Calculated properties

SrPd3Sn in Imma by r2SCAN -> Pd 4d PDOS per atom integrated over occupied states 9.5, occupied Pd 4d band centre relative to EF -2.78 eV, Sn 5s PDOS per atom integrated over occupied states 1.4, occupied Sn 5s band centre relative to EF -7.94 eV, Sn 5p PDOS per atom integrated over occupied states 2.9, occupied Sn 5p band centre relative to EF -2.94 eV
Pt3AuZn2 in P4/mmm by r2SCAN -> Pt 5d PDOS per atom integrated over occupied states 9.3, occupied Pt 5d band centre relative to EF -3.01 eV, Au 5d PDOS per atom integrated over occupied states 9.7, occupied Au 5d band centre relative to EF -4.14 eV, Zn 3d PDOS per atom integrated over occupied states 10, occupied Zn 3d band centre relative to EF -7.25 eV
Zr2RhPd5 in Pbam, orthorhombic by r2SCAN -> Zr 4d PDOS per atom integrated over occupied states 2.8, occupied Zr 4d band centre relative to EF -3.01 eV, Rh 4d PDOS per atom integrated over occupied states 8.4, occupied Rh 4d band centre relative to EF -2.25 eV, Pd 4d PDOS per atom integrated over occupied states 9.3, occupied Pd 4d band centre relative to EF -3.09 eV
C24H30F8N2O6 in P-1, triclinic by r2SCAN+rVV10 -> N 2p PDOS per atom integrated over occupied states 4.1, DOS-weighted average of E − E_VBM over occupied N 2p states -5.49 eV, F 2p PDOS per atom integrated over occupied states 5.3, DOS-weighted average of E − E_VBM over occupied F 2p states -6.68 eV